First-principles data

Within r2SCAN+U, monoclinic Cs$_{2}$PuV$_{3}$F$_{12}$ (space group C2/m, No. 12) is found to have a calculated band gap of 0.00 eV.
C13H9NO3 (space group P-1) was studied in r2SCAN+rVV10 shifted to the HSE06 gap, where its refractive index at long wavelengths equals 1.87, its electronic permittivity equals 3.48, its refractive index at 589 nm equals 1.97, its birefringence at long wavelengths equals 0.523, its birefringence at 589 nm equals 0.716 and its onset of direct absorption at 1 per μm equals 3.22 eV.
trigonal U$_{2}$AsN$_{2}$ (space group P$\bar{3}$m1, No. 164) was studied in r2SCAN, where its states at the Fermi level equals 0.42 per eV per atom.
Within r2SCAN+rVV10, monoclinic Sn$_{4}$SiS$_{6}$ (space group Cc, No. 9) is found to have an electrons per atom (filled shells, Sn 5s) of 1.8, a band centre from the valence band top (filled shells, Sn 5s) of -5.46 eV, an electrons per atom (filled shells, Sn 5p) of 1.7, an electrons per atom (filled shells, Si 3p) of 2.2, an electrons per atom (filled shells, S 3p) of 4.6 and a band centre from the valence band top (filled shells, S 3p) of -3.10 eV.
Within r2SCAN, cubic LaPdF$_{6}$ (space group Fm$\bar{3}$m, No. 225) is found to have a mean Bader charge (La) of 2.40 e, a mean Bader charge (Pd) of 1.70 e and a mean Bader charge (F) of -0.68 e.
hexagonal Sc$_{2}$Mn$_{12}$P$_{7}$ (space group P$\bar{6}$, No. 174) was studied in r2SCAN, where its largest spin moment within a sphere equals 3.58 μB.
Within r2SCAN+U, SrCaMn2O6 (space group Pmc21) is found to have a hole mass (along b) of 2.7 m_e, a hole mass (along c) of 2.9 m_e and a hole mass (along a) of 3.1 m_e.
monoclinic C$_{5}$H$_{5}$BrN$_{2}$ (space group P2$_{1}$/c, No. 14) was studied in r2SCAN+rVV10 shifted to the HSE06 gap, where its refractive index at 589 nm (along b) equals 1.69, its refractive index at 589 nm (at 8° from a) equals 1.95 and its refractive index at 589 nm (nearly perpendicular to the ab plane) equals 2.05.
Within r2SCAN, BaHf2N3 (space group Immm) is found to have a shear modulus of 85.3 GPa, a Young's modulus of 218 GPa, a Poisson ratio of 0.28, a density of 9.65 g/cm³, a hydrostatic bulk modulus of 161 GPa and a universal anisotropy index of 0.67.
IrAgZn6 (space group Pmm2) was studied in r2SCAN, where its permittivity at 633 nm (ε1) equals -6.3 and its permittivity at 633 nm (ε2) equals 17.
Within r2SCAN, monoclinic Cu$_{8}$Zn$_{3}$ (space group C2/m, No. 12) is found to have a shear modulus of 49.6 GPa, a Young's modulus of 134 GPa, a Poisson ratio of 0.35, a density of 8.89 g/cm³, a hydrostatic bulk modulus of 147 GPa and a universal anisotropy index of 2.5.
Within r2SCAN, orthorhombic Sc$_{3}$Co$_{6}$P$_{5}$ (space group Pmmn, No. 59) is found to have an electrons per atom (filled shells, Sc 3d) of 2.0, a band centre from the Fermi level (filled shells, Sc 3d) of -2.68 eV, an electrons per atom (filled shells, Co 3d) of 8.0, a band centre from the Fermi level (filled shells, Co 3d) of -2.19 eV, an electrons per atom (filled shells, P 3p) of 3.8 and a band centre from the Fermi level (filled shells, P 3p) of -4.97 eV.
VRhSb (space group F-43m) was studied in r2SCAN, where its states at the Fermi level per eV per atom of its element (V 3d) equals 1.35, its states at the Fermi level per eV per atom of its element (Rh 4d) equals 0.19, its states at the Fermi level per eV per atom of its element (Sb 5s) equals 0.036 and its states at the Fermi level per eV per atom of its element (Sb 5p) equals 0.13.
hexagonal MgZnSn (space group P6$_{3}$mc, No. 186) was studied in r2SCAN, where its volume equals 21.1 Å³/atom.
Within r2SCAN, monoclinic Cs$_{2}$TeO$_{2}$F$_{4}$ (space group C2/m, No. 12) is found to have a distance to the next valence band of 0.00 eV.
Within r2SCAN, rhombohedral Y$_{2}$Ni$_{15}$Ir$_{2}$ (space group R$\bar{3}$m, No. 166) is found to have a states at Fermi level with spin-orbit coupling of 0.98 per eV per atom and a cohesive energy with spin-orbit coupling of 4.89 eV/atom.
Within r2SCAN, monoclinic RbIn$_{5}$S$_{8}$ (space group C2/m, No. 12) is found to have a field gradient Vzz (Rb) of -3.39 ×10²¹ V/m², a field gradient's asymmetry (Rb) of 0.44, a quadrupole coupling size (Rb) of 10.9 MHz and a highest NQR line (Rb) of 5.64 MHz.
orthorhombic Ta$_{6}$Mo$_{5}$Sn (space group Immm, No. 71) was studied in r2SCAN, where its interband ε2 (0.5 eV) equals 74, its interband ε2 (0.75 eV) equals 62, its interband ε2 (1 eV) equals 39, its interband ε2 (1.25 eV) equals 37, its interband ε2 (1.5 eV) equals 37 and its interband ε2 (2 eV) equals 28.
orthorhombic Ca$_{2}$Rh$_{5}$Sn$_{4}$ (space group Fmmm, No. 69) was studied in r2SCAN, where its interband ε2 (3 eV) equals 8.3 and its interband ε2 (5 eV) equals 6.4.
hexagonal Ti$_{5}$Co (space group P6$_{3}$/mmc, No. 194) was studied in r2SCAN, where its energy of formation equals -0.04 eV/atom.
Within r2SCAN, Y2W2O9 (space group P-1) is found to have a calculated band gap of 3.45 eV.
tetragonal ordered In$_{0.75}$Al$_{0.25}$ (space group P4/mmm, No. 123) was studied in r2SCAN, where its colour CIELAB (L*) equals 97, its colour CIELAB (a*) equals 0.00, its colour CIELAB (b*) equals 0.00 and its colour CIELAB (C*) equals 1.
TiMo2C2 (space group C2/c) was studied in r2SCAN, where its states at the Fermi level per eV per atom of its element (Ti 3d) equals 0.50, its states at the Fermi level per eV per atom of its element (Mo 4d) equals 0.68 and its states at the Fermi level per eV per atom of its element (C 2p) equals 0.085.
Na5Al3F14 (space group P4/mnc) was studied in r2SCAN, where its electron mass (in the ab plane) equals 0.57 m_e and its electron mass (along c) equals 0.58 m_e.
Within r2SCAN, monoclinic ordered Mg$_{2.5}$Zn$_{2.5}$Rh (space group C2/m, No. 12) is found to have a mean Bader basin volume (Mg) of 6.5 Å³, a mean Bader basin volume (Rh) of 26.2 Å³ and a mean Bader basin volume (Zn) of 23.0 Å³.
monoclinic Pd$_{2}$IrTe$_{4}$ (space group C2/m, No. 12) was studied in r2SCAN, where its volume equals 23.0 Å³/atom.
YZn3N3 (space group P63/mmc) was studied in r2SCAN, where its field gradient Vzz (Y) equals 0.80 ×10²¹ V/m² and its field gradient's asymmetry (Y) equals 0.00.
Within r2SCAN+U+rVV10, rhombohedral K$_{2}$MnSnI$_{6}$ (space group R$\bar{3}$, No. 148) is found to have an electrons per atom (filled shells, Sn 5p) of 1.7, an electrons per atom (filled shells, I 5p) of 5.5 and a band centre from the valence band top (filled shells, I 5p) of -1.80 eV.
Within r2SCAN, trigonal Fr$_{3}$KHg$_{2}$F$_{9}$ (space group P$\bar{3}$m1, No. 164) is found to have a states at Fermi level with spin-orbit coupling of 0.21 per eV per atom.
orthorhombic Cs$_{2}$TiSeS$_{2}$ (space group Cmcm, No. 63) was studied in r2SCAN+rVV10, where its mean Bader basin volume (Cs) equals 37.3 Å³, its mean Bader basin volume (Ti) equals 9.8 Å³, its mean Bader basin volume (Se) equals 43.9 Å³ and its mean Bader basin volume (S) equals 30.3 Å³.
RhPd3B2 (space group Pm) was studied in r2SCAN, where its states at the Fermi level equals 0.24 per eV per atom.
monoclinic KCe$_{2}$Ag$_{3}$S$_{6}$ (space group C2/m, No. 12) was studied in r2SCAN+rVV10, where its electron density of states mass equals 33 m_e, its effective density of conduction states at 300 K equals 4.8e+21 per cm³, its distance to the next conduction band equals 0.00 eV, its hole mass equals 1.7 m_e, its hole density of states mass equals 1.7 m_e and its effective density of valence states at 300 K equals 5.5e+19 per cm³.